DFT results

r2SCAN+rVV10 run on clean Mo(110) surface, reaction [C4H7O]* + HfCl4 → Cl* + [C4H7O]HfCl3* at a full inhibitor layer of butanal (bound by butanal → C4H7O* + ½ H2; 5.9 per nm²), less one molecule per cell,, 1.54 nm² cell (remark: an inhibitor lifts off the surface, over an unknown barrier; an unconfirmed saddle; includes a rearrangement of the surface) finished: atoms-in-molecules (AIM) charge of the reacting Mo atom at the transition state = 0.36 e, atoms-in-molecules (AIM) charge of the reacting O atom at the transition state = -1.20 e, atoms-in-molecules (AIM) charge of the reacting Hf atom at the transition state = 2.49 e, atoms-in-molecules (AIM) charge of the reacting Cl atom at the transition state = -0.69 e
r2SCAN run on InGaZnO4 quenched into the amorphous state at 270 K ps⁻¹, In atom (bonded to 6 O at 2.05 to 2.25 Å), defect-free, quenched sample 8 (remark: such values missed their lab check, which had only other elements; a learned potential made the glass) finished: C_Q(¹¹⁵In) = 218 MHz, asymmetry parameter of the nuclear quadrupole interaction = 0.56
transition-state theory on optB88-vdW//r2SCAN+rVV10 run on amorphous Al2O3 film surface with an areal OH density of 7.2/nm², reaction O-H* + AlMe2(OiPr) → O-AlMe(OiPr)* + CH4 (AlMe2(OiPr) = isopropoxodimethylaluminium) at a full inhibitor layer of aniline (bound by aniline + OH* → C6H6N* + H2O; 4.5 per nm²), 1.11 nm² cell, gas at 10 Pa (remark: not checked against measurements; one patch of a glass that a learned potential made; the slab has a lower form; with estimated vibrations) finished: Arrhenius activation energy of the surface reaction starting from the adsorbed state at 250 °C = 1.33 eV, lg(k/s⁻¹) for the reaction starting from the adsorbed state, 250 °C = -4.5, log10 of the reactive uptake coefficient at 250 °C = -16.4
r2SCAN+rVV10 run on vacancy of S in free-standing monolayer MoS2 (2H) under 2% biaxial compression (remark: such values missed their lab check) finished: (+1/0) thermodynamic transition level above the valence band edge = -0.39 eV, (+1/0) thermodynamic transition level below the conduction band edge = 2.42 eV, (+1/0) transition level referenced to vacuum = -6.50 eV, (0/-1) thermodynamic transition level above the valence band edge = 1.66 eV, (0/-1) thermodynamic transition level below the conduction band edge = 0.37 eV, (0/-1) transition level referenced to vacuum = -4.44 eV
HISS run on interstitial H in amorphous Ga-Zn oxide (Ga:Zn = 2:1) (remark: a learned potential made the glass; leaves out levels buried in the valence band) finished: site-to-site standard deviation of the filled Kohn-Sham H level, q = -1 = 0.34 eV
PBEsol run on H-capped (001) face of silicon with 2×1 periodicity, band of the antisymmetric B-H stretch of BH2 bonded to Ge and Si (one mode per cell) at the reacting site after the step BH3(g) + H* → BH2* + H2(g) (at a surface Ge atom next to Si), 2.4 nm² cell (remark: not checked against measurements; the product may have lower forms) finished: I_IR per cell (E ⊥ surface) = 3.9 km/mol
harmonic transition-state theory on optB88-vdW//rev-vdW-DF2 run on surface reaction cyclo[C(CH2CH3)(SiH2)CHCHCHCH](ads) → EtCp(ads) + SiH2(ads) on Ru/Si-terminated RuSi(110) (CsCl structure) (remark: the same calculation in rev-vdW-DF2 missed its lab check on barriers) finished: lg(k_fwd/s⁻¹) at 200 °C = 5.1, lg(k_fwd/s⁻¹) at 300 °C = 6.8, lg(k_fwd/s⁻¹) at 400 °C = 8.0, log10(k_rev/s⁻¹) at 300 °C, per site at unit coverages = 8.0
HSE06 on r2SCAN+rVV10 geometries run on AlN:Mg,Hf (25 and 25 cat%, respectively), layered hexagonal structure with the layers fixed flat, stress-free, one quasi-random Al24Mg12Hf12N48 cell (remark: not checked against measurements) finished: ΔE_VBM with respect to the wurtzite phase (aligned at anion sites) = 0.30 eV, LUMO level relative to the wurtzite phase's LUMO, aligned at the anions = -0.51 eV
r2SCAN + T-matrix run on cubic BAs [F-43m], interstitial Ni, neutral (remark: not checked against measurements; rough, as an atom is too loosely held to be harmonic) finished: resonance frequency for phonon scattering = 1.6 THz
r2SCAN run on non-crystalline In–Ga–Zn oxide with [In]:[Ga]:[Zn] = 3:2:1, 12 non-hydroxyl O atoms (those within 4 Å of the defect) at interstitial H (charge -1; as a hydroxyl; nearest metals Zn at 2.6 Å, Ga at 2.6 Å, In at 2.8 Å, Ga at 2.9 Å and Zn at 3.3 Å) (remark: not checked against measurements; a learned potential made the glass; metals trap two of the electrons, and in HSE06 such forms are almost never as stable as charge +1; includes a lasting rearrangement of the glass; without the cell's charged background, about 0.2 eV higher per unit of positive charge) finished: average initial-state O 1s core-level binding energy shift relative to the same atoms in the defect-free structure = -0.07 eV
r2SCAN run on β-Ga2O3 [C2/m], interstitial N, net spin 1 μB at charge +4 and 0 μB at charge +3 (remark: the same atoms are lower as another defect; one charge would lose its carrier to a band; such energies were too low in their lab check) finished: vertical PL energy, conduction band electron captured by the defect at q = +4 = 1.59 eV
HSE06 ΔSCF on r2SCAN+rVV10 geometries run on α-cristobalite SiO2(101) with 4.9 single silanols per nm², O atom (in C4H12NO3Si; bonded to H and O; accepting 2 H bonds from O, donating an H bond to O) of the adsorbed product of the step O-SiMe2(NMe2)* + O3 → O-SiMe2(NMeCH2-OOOH)* (earlier: SiMe2(NMe2)2 binds at O-H and loses NMe2 as HNMe2), coverage 0.61 per nm² (remark: its lab check passed, but had no case like this; the product may have lower forms; less sure, as electrons probably drifted into a level that the hole pulls down) finished: O 1s core-level binding energy (CLBE, from the surface's pre-adsorption vacuum level, aligned to one measured peak) = 539.75 eV, ΔE_B(O 1s) relative to the substrate line = 1.80 eV